Computed values

compound  space group  theory  remark  formation energy [eV per atom]
LaZrSi  P4/nmm, tetragonal  r2SCAN meta-GGA  -  -0.65
MoW2Mn6Si3  C2/m, monoclinic  PET-OMat-S (machine-learned potential)  -  -0.26
ZrNbTiGe2  Cmmm, orthorhombic  SevenNet-0 (machine-learned potential)  -  -0.67
Ba4SnSi2Ge9  Cm  r2SCAN meta-GGA  doubtful: it includes the strain energy of another functional's geometry  -0.27
La3InSn3  C2/m  vdW-DF-cx  doubtful: it includes the strain energy of another functional's geometry  -0.73
Co3Ru3Ge2Si  P-62m, hexagonal  GGA-PBEsol  -  -0.15
Y2CBrCl  P1, triclinic  DFT-LDA  doubtful: it includes the strain energy of another functional's geometry  -1.73
K2CdSnS4  I-42m  PET-OMat-S (machine-learned potential)  -  -0.86
TiAl7O12  P1, triclinic  GGA-PBEsol  -  -3.01
Mg2TiAu3  P4/mmm  r2SCAN meta-GGA  -  -0.55
Li2Al2SeTe3  C2  GGA-PBEsol  -  -0.75
CaMgAuIn  Cmc2_1, orthorhombic  TM  doubtful: it includes the strain energy of another functional's geometry  -0.50
Hf2VSnS8  P2/m, monoclinic  rVV10  -  -1.15
Zn3Sb2O6  P21/c  SevenNet-0+D3(BJ) (machine-learned potential)  -  -1.40
HfZrTaWSi2  Pmn2_1, orthorhombic  r2SCAN meta-GGA  -  -0.75
Na2In2AsP  P-1  SevenNet-l3i5 (machine-learned potential)  -  -0.35